Calculated properties

Within PET-MAD-S 1.6 (machine-learned potential), B20 RuSi (-2% (111) biaxial strain) is found to have an E(ε) − E(0) of 10.91 meV/atom and a mean in-plane stress σ$_{∥}$ (positive = tensile) of -6.806 GPa.

LaIrAs (I4$_{1}$md) (-2% (100) biaxial strain) was studied in PET-MAD-S 1.6 (machine-learned potential), where its E(ε) − E(0) equals 9.666 meV/atom and its mean in-plane stress σ$_{∥}$ (positive = tensile) equals -3.671 GPa.

Within MACE-MPA-0 (machine-learned potential), BaRh$_{2}$GeAs (I4mm) (+1.5% (001) biaxial strain) is found to have an E(ε) − E(0) of 3.318 meV/atom and a mean in-plane stress σ$_{∥}$ (positive = tensile) of 1.577 GPa.

Within r²SCAN, Sc$_{3}$AlN$_{4}$ (R$\bar{3}$m) (+1% (0001) biaxial strain) is found to have an E(ε) − E(0) of 3.247 meV/atom and a mean in-plane stress σ$_{∥}$ (positive = tensile) of 5.170 GPa.

TiFeNiAl (F$\bar{4}$3m) (+3% (001) biaxial strain) was studied in PET-OMat-S (machine-learned potential), where its E(ε) − E(0) equals 12.69 meV/atom and its mean in-plane stress σ$_{∥}$ (positive = tensile) equals 6.117 GPa.

InGa6P7 (Imm2) (+2.4% biaxial strain in the (001) plane, other dimensions held) was studied in MACE-MPA-0 (machine-learned potential), where its E(ε) − E(0) equals 13.05 meV/atom and its mean in-plane stress σ$_{∥}$ (positive = tensile) equals 3.829 GPa.

Pb$_{4}$CdSTe$_{4}$ (R$\bar{3}$m) (uniaxial [1$\bar{1}$00] strain of +3%) was studied in TM, where its E(ε) − E(0) equals 3.521 meV/atom and its uniaxial tensile stress (negative in compression) equals 1.238 GPa.

Within GFN1-xTB (tight binding), SiC (P3m1) (+3% equibiaxial strain in (11$\bar{2}$0), other strain components zero) is found to have an E(ε) − E(0) of 30.43 meV/atom and a mean in-plane stress σ$_{∥}$ (positive = tensile) of 13.52 GPa.

CsSbCl$_{6}$ (R$\bar{3}$) (+2.4% equibiaxial strain in (0001), other strain components zero) was studied in r²SCAN, where its E(ε) − E(0) equals 2.043 meV/atom and its mean in-plane stress σ$_{∥}$ (positive = tensile) equals 0.398 GPa.

Ba2Ag5LaSe5S (Cm) (-1% biaxial strain in the (010) plane) was studied in r²SCAN, where its E(ε) − E(0) equals 1.391 meV/atom and its mean in-plane stress σ$_{∥}$ (positive = tensile) equals -0.862 GPa.

Within r²SCAN, MgCd$_{2}$ZnSO$_{3}$ (Pm) (ε = +1.6% along [010], all other strain components zero) is found to have an E(ε) − E(0) of 1.729 meV/atom and a uniaxial tensile stress (negative in compression) of 2.174 GPa.

ZnGeO$_{3}$ (Amm2) (ε = +3% along [010], all other strain components zero) was studied in r²SCAN, where its E(ε) − E(0) equals 9.769 meV/atom and its uniaxial tensile stress (negative in compression) equals 7.404 GPa.

AlN (F-43m) (-1% uniaxial strain along [110]) was studied in r²SCAN, where its E(ε) − E(0) equals 1.134 meV/atom and its uniaxial tensile stress (negative in compression) equals -3.512 GPa.

Within GGA-PBEsol, Sc4TiO8 (C2/m) (-1.5% biaxial strain in the (010) plane) is found to have an E(ε) − E(0) of 4.411 meV/atom and a mean in-plane stress σ$_{∥}$ (positive = tensile) of -3.980 GPa.

Ba$_{2}$SrCaO$_{4}$ (P2/m) (sheared by +3.6% between the [100] and [010] axes) was studied in GGA-PBEsol, where its E(ε) − E(0) equals 3.127 meV/atom and its τ$_{shear}$ equals 1.562 GPa.

Within GGA-PBEsol, Ba4PoTe3 (Pm-3m) (+2.4% biaxial strain in the (001) plane) is found to have an E(ε) − E(0) of 11.48 meV/atom and a mean in-plane stress σ$_{∥}$ (positive = tensile) of 1.688 GPa.

Sn4GeTe5 (I4) (+3.38% shear strain between [100] and [001]) was studied in PET-OMat-S (machine-learned potential), where its E(ε) − E(0) equals -1.289 meV/atom and its τ$_{shear}$ equals 0.078 GPa.

Within r²SCAN, Mg$_{3}$TaN$_{3}$ (Cmcm) (-1% (100) biaxial strain) is found to have an E(ε) − E(0) of 1.067 meV/atom and a mean in-plane stress σ$_{∥}$ (positive = tensile) of -1.320 GPa.

2H-WS$_{2}$ (P6$_{3}$/mmc) (sheared by +3.38% between the [11$\bar{2}$0] and [0001] axes) was studied in MACE-MPA-0+D3(BJ) (machine-learned potential), where its E(ε) − E(0) equals 1.031 meV/atom and its τ$_{shear}$ equals 0.565 GPa.

Zn$_{5}$S$_{2}$SeTe$_{2}$ (Cm) (+1% (001) biaxial strain) was studied in r2SCAN+rVV10, where its E(ε) − E(0) equals 1.432 meV/atom and its mean in-plane stress σ$_{∥}$ (positive = tensile) equals 0.976 GPa.

Within DFT-LDA, Cd2Zn3S3Se2 (Imm2) (+3% biaxial strain in the (010) plane, other dimensions held) is found to have an E(ε) − E(0) of 19.24 meV/atom and a mean in-plane stress σ$_{∥}$ (positive = tensile) of 4.367 GPa.

Within SevenNet-l3i5+D3(BJ) (machine-learned potential), Hg$_{2}$Zn$_{3}$Se$_{4}$Te (R3m) (+1% (0001) biaxial strain) is found to have an E(ε) − E(0) of 1.414 meV/atom and a mean in-plane stress σ$_{∥}$ (positive = tensile) of 0.847 GPa.

Within PET-OMat-S (machine-learned potential), Sn$_{3}$SiGe$_{4}$ (Cm) (uniaxial [001] strain of +1.5%) is found to have an E(ε) − E(0) of 1.268 meV/atom and a uniaxial tensile stress (negative in compression) of 0.991 GPa.

Within PET-OMAD-S+D3(BJ) (machine-learned potential), cinnabar (HgS) (P3221) (+1% biaxial strain in the (0001) plane) is found to have an E(ε) − E(0) of 0.626 meV/atom and a mean in-plane stress σ$_{∥}$ (positive = tensile) of 0.459 GPa.

Within GGA-PBEsol, Be$_{2}$PN$_{3}$ (Cmc2$_{1}$) (uniaxial [001] strain of +0.75%) is found to have an E(ε) − E(0) of 0.734 meV/atom and a uniaxial tensile stress (negative in compression) of 4.012 GPa.

In$_{4}$SeS$_{3}$ (Cm) (-0.5% (100) biaxial strain) was studied in DFT-LDA, where its E(ε) − E(0) equals 0.380 meV/atom and its mean in-plane stress σ$_{∥}$ (positive = tensile) equals -0.471 GPa.

InAlPAs (P3m1) (-4.5% uniaxial strain along [1-100]) was studied in r²SCAN, where its E(ε) − E(0) equals 16.18 meV/atom and its uniaxial tensile stress (negative in compression) equals -4.631 GPa.

Within PET-OMat-S (machine-learned potential), stannite Cu$_{2}$MnSnS$_{4}$ (+1.5% (110) biaxial strain) is found to have an E(ε) − E(0) of 3.276 meV/atom and a mean in-plane stress σ$_{∥}$ (positive = tensile) of 1.691 GPa.

β-Si$_{3}$N$_{4}$ (+1% (0001) biaxial strain) was studied in TM, where its E(ε) − E(0) equals 3.458 meV/atom and its mean in-plane stress σ$_{∥}$ (positive = tensile) equals 5.555 GPa.

Within GFN1-xTB (tight binding), GeSi$_{3}$C$_{4}$ (P$\bar{4}$m2) (uniaxial [001] strain of -1.5%) is found to have an E(ε) − E(0) of 1.892 meV/atom and a uniaxial tensile stress (negative in compression) of -3.485 GPa.

Cu$_{4}$Sn (I4/m) (+1.6% (001) biaxial strain) was studied in optB88-vdW (remark: doubtful), where its E(ε) − E(0) equals 1.609 meV/atom.

YSc$_{2}$InN$_{4}$ (Cmmm) (+1% equibiaxial strain in (001), other strain components zero) was studied in WC, where its E(ε) − E(0) equals 3.050 meV/atom and its mean in-plane stress σ$_{∥}$ (positive = tensile) equals 4.410 GPa.